Calculated properties

Formula	Symmetry	System	Method	Result
Sr$_2$GaTaO$_6$(121) surface	#87	-	r2SCAN	ionization energy 5.52 eV
CsGaP	P21/c	-	r2SCAN+rVV10	net moment 0.00 μB/atom
ScIn$_{24}$Al$_7$N$_{32}$($\bar{1}$11) surface	#1	-	r2SCAN	surface energy 1.51 J/m2
CsYCdSe3	Cmcm	(110) surface	r2SCAN+rVV10	surface energy 0.54 J/m2
Sc2Ru5AlSi2	P4/mbm	-	r2SCAN	bulk modulus 197 GPa
Pd$_{13}$Sn$_2$	#2	-	r2SCAN+rVV10	net moment 0.00 μB/atom
pyrochlore Sm$_2$Hf$_2$O$_7$	-	-	r2SCAN	volume 13.5 Å³/atom
Sr$_2$SnS$_4$	#40	-	r2SCAN	bulk modulus 35 GPa
LaZn$_4$	#63	-	r2SCAN	mean energy of a set of vacancies 1.44 eV
CoAl$_7$Si$_8$O$_{28}$	#1	-	HSE06	calculated band gap 3.57 eV
GdTiO$_3$	#62	neutral vacant O site (Va$_{O}$), O-rich	r2SCAN	defect formation energy 6.48 eV
ScAu$_2$Al(110) surface	#225	-	r2SCAN+rVV10	work function 4.05 eV